Q: What does r2SCAN meta-GGA give for NiO4V (C2/c)?
A: The G-modulus is 56 GPa and the tensile modulus is 141 GPa.

Q: What does r2SCAN meta-GGA give for Pd3Sb2P (Cmc21)?
A: The G-modulus is 35 GPa and the tensile modulus is 96 GPa.

Task: estimate the r2SCAN meta-GGA result for Sm2O2Te (I4/mmm).
Answer: G-modulus 41 GPa and tensile modulus 105 GPa

Q: What does r2SCAN meta-GGA give for C15 CaNi2 (Fd-3m)?
A: The G-modulus is 45 GPa and the tensile modulus is 117 GPa.

Q: What does r2SCAN meta-GGA give for Gd4I5Si (C2/m)?
A: The G-modulus is 17 GPa and the tensile modulus is 41 GPa.

Q: What does r2SCAN meta-GGA give for NaRh2O4 (Pnma)?
A: The G-modulus is 78 GPa and the tensile modulus is 204 GPa.

Task: estimate the r2SCAN+rVV10 result for Cu9Se8 (R3m).
Answer: G-modulus 12 GPa and tensile modulus 35 GPa

Task: estimate the r2SCAN+rVV10 result for Fe2Co2Al (R-3m).
Answer: G-modulus 109 GPa and tensile modulus 272 GPa